Computed values

Within r²SCAN+rVV10, CdIn₂Se₄ (cadmium indium selenide) (I-42m, No. 121) (absolute temperature 600 K) is found to have a wavenumber below which modes carry 50% of the heat in a polycrystal with 100 nm grains of 38 cm⁻¹ and a wavenumber below which modes carry 90% of the heat in a polycrystal with 100 nm grains of 69 cm⁻¹. Within r2SCAN meta-GGA, PtAlO₄ (I4₁md, No. 109) is found to have a u_rms,∥c(Pt, 298 K) of 0.041 Å, a 298 K rms displacement ⟨u_⊥c²⟩^(1/2) of platinum atoms of 0.044 Å, a u_rms,∥c(Al, 298 K) of 0.053 Å, a 298 K rms displacement ⟨u_⊥c²⟩^(1/2) of aluminum atoms of 0.061 Å, a u_rms,∥c(O, 298 K) of 0.057 Å and a 298 K rms displacement ⟨u_⊥c²⟩^(1/2) of oxygen atoms of 0.068 Å. Within r2SCAN meta-GGA, NbNiGa (F-43m, No. 216) (absolute temperature 300 K) is found to have a wavenumber below which modes carry 50% of the heat in a polycrystal with 100 nm grains of 141 cm⁻¹ and a wavenumber below which modes carry 90% of the heat in a polycrystal with 100 nm grains of 215 cm⁻¹. Within r2SCAN meta-GGA, IrSiS (P2₁/c, No. 14) is found to have an rms atomic displacement of iridium per Cartesian direction at 298 K of 0.051 Å, an rms atomic displacement of silicon per Cartesian direction at 298 K of 0.061 Å and an rms atomic displacement of sulfur per Cartesian direction at 298 K of 0.061 Å.